Calculated properties

* MnPd<sub>14</sub>Pt (Amm2): r²SCAN magnetic moment 0.63 μB/atom
* BaPd2SnSb (P4/nmm): r²SCAN V<sub>zz</sub> at the Ba nucleus 2.26 ×10²¹ V/m², electric field gradient asymmetry η at the barium nucleus 0.00, Ba quadrupolar coupling constant C<sub>Q</sub> (absolute value) 12.9 MHz, Ba NQR frequency ν<sub>NQR</sub> (highest line) 6.46 MHz, V<sub>zz</sub> at the Sn nucleus -13.4 ×10²¹ V/m², electric field gradient asymmetry η at the tin nucleus 0.00
* In7Br9 (Pa-3): r²SCAN+rVV10 In 5s orbital occupancy per atom 1.7, occupied In 5s band center relative to the valence band maximum -2.70 eV, In 5p orbital occupancy per atom 1.0, Br 4p orbital occupancy per atom 5.3, occupied Br 4p band center relative to the valence band maximum -2.67 eV
* UNiSb<sub>2</sub> (P4/nmm): r²SCAN ΔE<sub>f</sub> -0.54 eV atom⁻¹
* HfPdZn (P4/mmm): r²SCAN ΔE<sub>f</sub> -0.55 eV atom⁻¹
* YZn5Ga2 (Immm): r²SCAN volumetric mass density 6.82 g/cm³
* Fr<sub>2</sub>Cu<sub>3</sub>SnF<sub>12</sub> (R-3m): r²SCAN valence-band hole effective mass within the ab plane 9.4 m_e, hole effective mass along c 3.8 m_e
* Mg2AgZn16 (R3m): r²SCAN Ag 4d orbital occupancy per atom 9.9, normalized first moment of the occupied Ag 4d projected density of states about E<sub>F</sub> -5.51 eV, Zn 3d orbital occupancy per atom 10, normalized first moment of the occupied Zn 3d projected density of states about E<sub>F</sub> -8.05 eV
* Zn<sub>3</sub>(PO<sub>4</sub>)<sub>2</sub>·8H<sub>2</sub>O (C2/m): r²SCAN+rVV10 hole effective mass at 3° from the c axis 3.9 m_e, m<sub>h</sub>* (∥ b) 23 m_e, hole effective mass at 3° from the normal to the bc plane 38 m_e
* α-Ge<sub>3</sub>N<sub>4</sub>: r²SCAN+SOC valence-band spin splitting 0.00 meV, spin-orbit-induced spin splitting in the conduction band 0.00 meV
* Zr<sub>2</sub>NbZn (P4/mmm): r²SCAN C<sub>abs</sub>/V of a small sphere in water (400–700 nm) 14 μm²/μm³, C<sub>abs</sub>/V of a small sphere in water (700–1350 nm) 5.5 μm²/μm³
* Ba<sub>2</sub>ZnThTe<sub>5</sub> (Cmc2<sub>1</sub>): r²SCAN+rVV10 ΔE<sub>f</sub> -1.54 eV atom⁻¹
* AlHf<sub>3</sub>N<sub>2</sub> (P6<sub>3</sub>/mmc): r²SCAN N quadrupolar coupling constant C<sub>Q</sub> (absolute value) 0.143 MHz, N NQR frequency ν<sub>NQR</sub> (highest line) 0.107 MHz
* ThHfFe<sub>2</sub>H<sub>6</sub> (R-3m): r²SCAN compression modulus 145 GPa
* Li<sub>3</sub>Ho<sub>2</sub>YTe<sub>6</sub> (C2/m): r²SCAN+rVV10 effective electron mass in the a direction 0.36 m_e, electron effective mass along the b axis 0.37 m_e, m<sub>e</sub>* (⊥ ab) 0.49 m_e
* HfCoRu2B (P4/mmm): r²SCAN V<sub>zz</sub> at the Hf nucleus -6.70 ×10²¹ V/m², electric field gradient asymmetry η at the hafnium nucleus 0.00, Hf quadrupolar coupling constant C<sub>Q</sub> (absolute value) 546 MHz, Hf NQR frequency ν<sub>NQR</sub> (highest line) 117 MHz, V<sub>zz</sub> at the Co nucleus -4.27 ×10²¹ V/m², electric field gradient asymmetry η at the cobalt nucleus 0.00
* C<sub>6</sub>H<sub>7</sub>Cl<sub>2</sub>N (P-1): r²SCAN+rVV10 45 component of the elastic stiffness tensor in Voigt notation 0.1 GPa, 46 component of the elastic stiffness tensor in Voigt notation -0.9 GPa, 56 component of the elastic stiffness tensor in Voigt notation -2.1 GPa
* LaMg<sub>11</sub>In (C2/m): r²SCAN ΔE<sub>f</sub> -0.12 eV atom⁻¹
* La<sub>3</sub>In<sub>4</sub>Al<sub>2</sub> (C2/m): r²SCAN average atomic basin volume of lanthanum from Bader analysis 25.1 Å^3, average atomic basin volume of indium from Bader analysis 31.3 Å^3, average atomic basin volume of aluminum from Bader analysis 21.5 Å^3
* VO<sub>2</sub>F (P2<sub>1</sub>2<sub>1</sub>2<sub>1</sub>): r²SCAN shifted to the HSE06 gap refractive index n along [100] at λ = 589 nm 2.09, refractive index along the b axis at 589 nm 2.29, refractive index for 589 nm light polarised parallel to the c-axis 2.30
* Ti4V3Cr5 (Amm2): r²SCAN average atomic basin volume of titanium from Bader analysis 11.0 Å^3, average atomic basin volume of vanadium from Bader analysis 14.2 Å^3, average atomic basin volume of chromium from Bader analysis 15.9 Å^3
* LaRhPd<sub>2</sub>Al<sub>4</sub> (R-3m): r²SCAN optical reflectivity R at 450 nm 40 %, optical reflectivity R at 550 nm 49 %, optical reflectivity R at 633 nm 54 %, optical reflectivity R at 650 nm 55 %
* C14 Laves phase Na<sub>2</sub>Ba (P6<sub>3</sub>/mmc): r²SCAN rigidity modulus 4.8 GPa, Young's modulus E 12.1 GPa, Poisson's ratio σ 0.26, volumetric mass density 2.15 g/cm³, bulk modulus 8.3 GPa, Ranganathan–Ostoja-Starzewski anisotropy index 0.17
* Pb<sub>2</sub>ZrTiO<sub>6</sub> (R3m): r²SCAN theoretical dE_g^dir/d ln V 1.41 eV, bulk modulus 129 GPa; vs lab value: PbZr0.5Ti0.5O3 (alloy): bulk modulus 76 GPa (ceramic, sample possibly porous)
* La<sub>6</sub>RuIr<sub>2</sub>Pd (R3): r²SCAN Pd quadrupolar coupling constant C<sub>Q</sub> (absolute value) 111 MHz, Pd NQR frequency ν<sub>NQR</sub> (highest line) 33.4 MHz
* BaMgP<sub>2</sub>O<sub>7</sub> (P2<sub>1</sub>/c): r²SCAN splitting of the top two valence bands 0.00 eV
* BaCuSi (P2<sub>1</sub>3): r²SCAN imaginary dielectric function ε<sub>2</sub> (interband only) at 0.5 eV 70, imaginary dielectric function ε<sub>2</sub> (interband only) at 0.75 eV 18, imaginary dielectric function ε<sub>2</sub> (interband only) at 1 eV 4.5, imaginary dielectric function ε<sub>2</sub> (interband only) at 1.25 eV 11, imaginary dielectric function ε<sub>2</sub> (interband only) at 1.5 eV 19, imaginary dielectric function ε<sub>2</sub> (interband only) at 2 eV 16
* Cd<sub>2</sub>PAt (I-42d): r²SCAN+rVV10 valence-band hole effective mass within the ab plane 0.59 m_e, hole effective mass along c 0.75 m_e
* InUCl6 (R-3): r²SCAN+U maximum spin moment within an atomic sphere 1.14 μB
* MnCo (Imma): r²SCAN volume 12.4 Å³/atom
* Y<sub>4</sub>Bi<sub>3</sub>P (Cmmm): r²SCAN+rVV10 11 component of the elastic stiffness tensor in Voigt notation 120 GPa, 12 component of the elastic stiffness tensor in Voigt notation 21.1 GPa, 13 component of the elastic stiffness tensor in Voigt notation 60.4 GPa, 22 component of the elastic stiffness tensor in Voigt notation 159 GPa, 23 component of the elastic stiffness tensor in Voigt notation 21.1 GPa, 33 component of the elastic stiffness tensor in Voigt notation 116 GPa
* Zr<sub>2</sub>WMn<sub>3</sub> (R-3m): r²SCAN magnetic moment 0.67 μB/atom